Calculated properties

Calculations on an isolated Te solute atom in W2C (space group #162) with r2SCAN (remark: it replaces W; with a chemical potential of 0.0 eV for the replaced atom) yield a heat of solution ΔH_sol from the pure element of 5.23 eV. Calculations on a (10-10)-oriented surface of Tm6CoBi2 (space group #189) (terminated by Tm over Bi) with r2SCAN+rVV10 yield a mean of the two principal surface stresses (tension positive) of 0.3 N/m. With DD-RSH-CAM, we obtain for carbon incorporated on the oxygen sublattice in tetragonal PbO (remark: further charges may be stable) a transition level ε(2-/-) measured from the VBM of 1.86 eV and a transition level ε(2-/-) measured down from the CBM of 0.51 eV. With r2SCAN, we obtain for the (001) surface of Mg2AgSn (space group P4/mmm) (ending in Mg over Ag) a WF of 3.19 eV. With HSE06, we obtain for O vacancy in Al4TiO8 (space group C2/m) (site 4i at 0.36 0 0.54) (remark: further charges may be stable) a transition level ε(+/2+) measured from the VBM of 3.53 eV and a transition level ε(+/2+) measured down from the CBM of 0.64 eV. With HSE06, we obtain for silicon incorporated on the boron sublattice paired with a nitrogen monovacancy in c-BN (remark: v_N can rearrange into a lower defect) an E_b (energy cost of separating the pair) for (Si_B-V_N)^2+ from Si_B^+ + V_N^+ of 0.52 eV, an E_b (energy cost of separating the pair) for (Si_B-V_N)^+ from Si_B^+ + V_N^0 of 2.58 eV, an E_b (energy cost of separating the pair) for (Si_B-V_N)^0 from Si_B^+ + V_N^- of 4.43 eV, an E_b (energy cost of separating the pair) for (Si_B-V_N)^- from Si_B^0 + V_N^- of 6.22 eV and an E_b (energy cost of separating the pair) for (Si_B-V_N)^2- from Si_B^- + V_N^- of 7.35 eV. Calculations on the random-alloy phase of Hf0.5Zr0.5S3 (space group #11) with r2SCAN+rVV10 yield a volume per atom of 20.7 Å3/atom. With r2SCAN+U+rVV10, we obtain for a (310)-oriented surface of CrF4 (space group #15) (terminated by F over F and 2 F) a Δz of surface F (positive away from the slab center) of 0.35 angstrom. Calculations on a tin-on-magnesium antisite defect in dolomite-type MgSn(BO3)2 with r2SCAN with HSE06 band edges (remark: further charges may be stable) yield a PL FWHM (300 K, hole capture, initial charge 0) of 0.75 eV. Calculations on a self-trapped electron in Ag2ZnSnTe4 (space group I-4) with r2SCAN+rVV10 (remark: no self-trapped carrier was found) yield a self-trapping energy E_ST of 0.00 eV. Calculations on a self-localized hole in AcScF6 (space group #148) with r2SCAN yield a self-trapping energy E_ST of 2.25 eV, an energy level above the valence band maximum of 5.03 eV, a distortion energy E_dist of 2.78 eV and a barrier height for site-to-site hopping of 0.49 eV. Calculations on an indium monovacancy in Cu2InGaS4 (space group #82) with HSE06 (remark: further charges may be stable) yield a transition level ε(2-/-) measured from the VBM of 0.80 eV, a transition level ε(2-/-) measured down from the CBM of 0.87 eV, a transition level ε(3-/2-) measured from the VBM of 1.18 eV and a transition level ε(3-/2-) measured down from the CBM of 0.49 eV. Calculations on the (011) surface of Cs2KTiF6 (space group Immm) (ending in half a plane of K over Cs) with r2SCAN+U (remark: The ionisation energy lies outside the usual range, so it may be wrong) yield a mean of the two principal surface stresses (tension positive) of 0.2 N/m. With HSE06, we obtain for Si on Al's site next to Y on Al's site in wurtzite AlN (space group P63mc) a transition level ε(0/+) measured from the VBM of 5.23 eV, a donor ionization energy (0/+) of 0.37 eV, an acceptor ionization energy (-/0) of 5.38 eV and a transition level ε(-/0) measured down from the CBM of 0.21 eV. With r2SCAN with HSE06 band edges, we obtain for hydrogen incorporated on the oxygen sublattice in rutile (TiO2) (remark: further charges may be stable) a zero-phonon line energy E_ZPL for capture of a hole by the defect with charge 0 of 3.20 eV, a relaxation energy for hole capture in charge state 0 of 0.60 eV, an average phonon energy ⟨ħω⟩ for hole trapping at a defect of charge 0 of 83 meV, a lower-bound estimate of the Huang–Rhys parameter S for hole trapping in charge state 0 of 7.2, a classical hole capture barrier from the configuration coordinate diagram (initial charge 0) of 2.80 eV and a peak emission energy E_em for hole capture at charge 0 (if radiative) of 2.60 eV. Calculations on a (100)-oriented surface of C9H7AgBF4N7 (space group #11) (terminated by 2 H over 2 H, 2 C (out of C4N2), 2 C, 2 C, 3 N, 2 H, C2N2 (out of C4N2), F and F) with r2SCAN+rVV10 yield a surface energy γ of 0.22 J/m2. Calculations on a nitrogen monovacancy in Ga3AlN4 (space group #6) (at (0.88, 0, 0.67), Wyckoff 1a) with DD-RSH-CAM (remark: further charges may be stable) yield a transition level ε(+/3+) measured from the VBM of 0.83 eV, a transition level ε(+/3+) measured down from the CBM of 3.43 eV, a transition level ε(0/+) measured from the VBM of 3.81 eV, a donor ionization energy (0/+) of 0.44 eV, an acceptor ionization energy (-/0) of 4.00 eV and a transition level ε(-/0) measured down from the CBM of 0.25 eV. With HSE06, we obtain for antimony incorporated on the tellurium sublattice in GaGeTe (space group #166) an acceptor ionization energy (-/0) of 0.03 eV and a transition level ε(-/0) measured down from the CBM of 0.87 eV. Calculations on oxygen incorporated on the nitrogen sublattice in cubic spinel Ge3N4 with r2SCAN with HSE06 band edges (remark: further charges may be stable) yield a transition level ε(-/+) measured from the VBM of 3.40 eV and a transition level ε(-/+) measured down from the CBM of 0.04 eV. With r2SCAN, we obtain for the (10-11) surface of Ta5S8 (space group P63/mmc) (ending in 2 S over 4 Ta) a WF of 4.06 eV. With r2SCAN, we obtain for a (101)-oriented surface of Ca3Ga4 (space group #71) (terminated by a half layer of Ca over Ca and Ga) a Δz of surface Ca (positive away from the slab center) of -0.40 angstrom. Calculations on a germanium-on-cadmium antisite defect in chalcopyrite CdGeAs2 (under the most favorable growth conditions for the defect) with r2SCAN+rVV10 with HSE06 band edges (remark: further charges may be stable) yield a ΔH_f (E_F = E_VBM + E_g/2) of 0.92 eV. Calculations on a dilute Si solute in 1T-VSe2 (space group P-3m1) with r2SCAN+rVV10 (remark: it replaces V; with a chemical potential of -2.55 eV for the replaced atom) yield a heat of solution ΔH_sol from the pure element of -1.13 eV. Calculations on a silver-on-antimony antisite defect in α-AgSbS2 (space group #15) with r2SCAN with HSE06 band edges (remark: further charges may be stable) yield a transition level ε(2-/0) measured from the VBM of 0.58 eV and a transition level ε(2-/0) measured down from the CBM of 1.54 eV. With HSE06, we obtain for nitrogen incorporated on the oxygen sublattice paired with nitrogen incorporated on the oxygen sublattice in MgO a transition level ε(2+/3+) measured from the VBM of 1.36 eV, a transition level ε(2+/3+) measured down from the CBM of 5.18 eV, a transition level ε(-/2+) measured from the VBM of 2.31 eV, a transition level ε(-/2+) measured down from the CBM of 4.23 eV, a transition level ε(2-/-) measured from the VBM of 3.42 eV and a transition level ε(2-/-) measured down from the CBM of 3.12 eV. With r2SCAN+rVV10, we obtain for the (100) surface of Cs2AgSbCl6 double perovskite (space group Fm-3m) (ending in half a plane of Cs2Cl2 over AgSbCl4, from the bulk band edges) a conduction band minimum below the vacuum level of 2.47 eV. With HSE06, we obtain for a (100)-oriented surface of Be4Te3Se (space group #115) (terminated by Be2TeSe over Be2Te2, from the bulk band edges) an ionization energy of 5.66 eV. With r2SCAN, we obtain for the (001) surface of Ba2ZrF8 (space group Pnma) (ending in F over 2 F) a surface energy γ of 0.63 J/m2. With DD-RSH-CAM, we obtain for interstitial N in 2H-MoS2 (space group P63/mmc) a zero-phonon line energy E_ZPL for capture of a hole by the defect with charge -1 of 0.75 eV, a relaxation energy for hole capture in charge state -1 of 0.09 eV, an average phonon energy ⟨ħω⟩ for hole trapping at a defect of charge -1 of 34 meV, a lower-bound estimate of the Huang–Rhys parameter S for hole trapping in charge state -1 of 2.6, a classical hole capture barrier from the configuration coordinate diagram (initial charge -1) of 1.24 eV and a peak emission energy E_em for hole capture at charge -1 (if radiative) of 0.66 eV. Calculations on arsenic incorporated on the silicon sublattice paired with a carbon monovacancy in 4H-SiC with HSE06 yield an E_b (energy cost of separating the pair) for Fermi level at the valence band maximum of -0.23 eV, an E_b (energy cost of separating the pair) for Fermi level in the middle of the gap of 1.32 eV, an E_b (energy cost of separating the pair) for Fermi level at the conduction band minimum of 2.61 eV and an E_b (energy cost of separating the pair) for neutral defects of 2.69 eV. Calculations on a (110)-oriented surface of LaSb3O9 (space group #63) (terminated by a half layer of O over a half layer of Sb, a half layer of O and 2 O) with r2SCAN yield a Δz of surface O (positive away from the slab center) of 0.34 angstrom. With r2SCAN, we obtain for the (001) surface of MnAu (space group P4/mmm) (ending in half a plane of Au over Mn) a WF of 4.44 eV.